First-principles data

Calculations on a neutral sulfur vacancy defect (v_S) in hexagonal Co2S6Ta9 [P-62m] (3f site (0.7, 0, 0), under S-rich conditions) with r²SCAN yield a formation energy E_f of 3.11 eV.
With r2SCAN+U, we obtain for a neutral O vacancy in Sr3NiRhO6 [R-3c] (O-rich) a formation energy E_f of 3.03 eV.
Calculations on a neutral arsenic vacancy defect (v_As) in triclinic As2Cu3O8 [P-1] (As-rich growth conditions) with r²SCAN yield a formation energy E_f of 7.44 eV.
Calculations on a neutral Cs vacancy in CsMnO4 [Pnma] (Cs-rich) with r²SCAN yield a formation energy E_f of 6.86 eV.
With r²SCAN, we obtain for a neutral carbon vacancy defect (v_C) in orthorhombic C6LaN9 [Cmcm] (Wyckoff position 16h (0.14, 0.36, 0.55), in the C-rich limit) a formation energy E_f of 0.35 eV.
With r²SCAN, we obtain for a neutral arsenic vacancy defect (v_As) in tetragonal AsBSi2 [I-42d] (As-rich growth conditions) a formation energy E_f of 3.60 eV.
Calculations on a neutral barium vacancy defect (v_Ba) in orthorhombic BaCCuF2O3 [Pbcm] (Ba-rich growth conditions) with r²SCAN yield a formation energy E_f of 9.62 eV.
Calculations on a neutral arsenic vacancy defect (v_As) in trigonal As4GeTe7 [P-3m1] (2d site at (1/3, 2/3, 0.16), As-rich limit) with r2SCAN+rVV10 yield a formation energy E_f of 0.39 eV.
With r²SCAN, we obtain for a neutral boron vacancy defect (v_B) in tetragonal B4Ca2CoRu3 [P-4m2] (2g position, fractional coordinates 0, 0.5, 0.94, B-rich chemical potential) a formation energy E_f of 2.26 eV.
With r2SCAN+rVV10, we obtain for a neutral zinc vacancy defect (v_Zn) in cubic Cd3Se4Zn [P-43m] (Zn-rich growth conditions) a formation energy E_f of 3.82 eV.
With r²SCAN, we obtain for a neutral Mo vacancy in Zn3MoN4 [Pmn21] (Mo-rich) a formation energy E_f of 7.19 eV.
With r2SCAN+U, we obtain for a neutral Y vacancy in YMn2O5 [Pbam] (Y-rich) a formation energy E_f of 12.67 eV.